First-principles data

- ordered GaTe0.375Se0.625 (Pm, No. 6), neutral Te interstitial (Te_i), 32-atom supercell, referenced to the pure elements: MACE-MPA-0+D3(BJ) (machine-learned potential) formation energy E_f 1.94 eV